{"compound": "zinc-blende HgSe", "space_group": "F-43m", "system": "(110) surface, 4.4 Å film", "method": "PBE+D3(BJ)", "remark": "doubtful: it includes the strain energy of another functional's geometry", "surface energy [J/m²]": 0.25}
{"compound": "(11-20) rhombohedral MgLa2TiO6 surface", "space_group": "R-3, rhombohedral", "system": "11.1 Å thick film", "method": "PBE", "remark": "doubtful: it includes the strain energy of another functional's geometry", "surface energy [J/m²]": 0.98}
{"compound": "W6Mo", "space_group": "C2/m", "system": "(110) surface, 8.6 Å film", "method": "r2SCAN", "remark": "doubtful: it includes the strain energy of another functional's geometry", "surface energy [J/m²]": 3.75}
{"compound": "(001) tetragonal Zr2Ag surface", "space_group": "I4/mmm, tetragonal", "system": "6.0 Å thick film", "method": "PET-MAD-S 1.6 (machine-learned potential)", "surface energy [J/m²]": 2.55}
{"compound": "Hg2Zn3S4Se", "space_group": "R3m", "system": "(11-20) surface, 7.9 Å film", "method": "PBEsol", "surface energy [J/m²]": 0.29}
{"compound": "(100) tetragonal ZrSiTe surface", "space_group": "P4/nmm, tetragonal", "system": "20.4 Å thick film", "method": "r2SCAN", "remark": "doubtful: it includes the strain energy of another functional's geometry", "surface energy [J/m²]": 1.45}
{"compound": "InGaN2", "space_group": "R-3m", "system": "(10-10) surface, 5.5 Å film", "method": "SevenNet-0 (machine-learned potential)", "surface energy [J/m²]": 0.89}
{"compound": "(010) orthorhombic Ta2O5 surface", "space_group": "Cmmm, orthorhombic", "system": "6.5 Å thick film", "method": "PBE", "surface energy [J/m²]": 0.70}
{"compound": "(111) cubic Ca2Si surface", "space_group": "Fm-3m, cubic", "system": "12.4 Å thick film", "method": "PET-OMAD-S (machine-learned potential)", "surface energy [J/m²]": 0.49}
{"compound": "In2GaAs3", "space_group": "P3m1", "system": "(11-20) surface, 8.6 Å film", "method": "PBE", "surface energy [J/m²]": 0.43}
{"compound": "Pb2OFCl", "space_group": "Cmme", "system": "(110) surface, 5.3 Å film", "method": "SevenNet-l3i5 (machine-learned potential)", "surface energy [J/m²]": 0.28}
{"compound": "(001) NaCl-type InAs surface", "system": "11.3 Å thick film", "method": "PW91", "surface energy [J/m²]": 0.32, "lab value": "InAs (F-43m): surface energy = 0.43 J/m² (single crystal, (110) face, indentation)"}
{"compound": "(11-20) trigonal CGeSi6 surface", "space_group": "P3m1, trigonal", "system": "5.5 Å thick film", "method": "PET-MAD-S 1.6 (machine-learned potential)", "surface energy [J/m²]": 1.02}
{"compound": "Sc2AlN3", "space_group": "Immm", "system": "(001) surface, 9.2 Å film", "method": "PBEsol", "surface energy [J/m²]": 2.80}
{"compound": "(11-20) rhombohedral MgZr surface", "space_group": "R-3m, rhombohedral", "system": "7.6 Å thick film", "method": "LDA", "remark": "doubtful: it includes the strain energy of another functional's geometry", "surface energy [J/m²]": 1.48}
{"compound": "PdNiIn3", "space_group": "P3m1", "system": "(11-20) surface, 4.4 Å film", "method": "PET-OMat-S (machine-learned potential)", "surface energy [J/m²]": 0.76}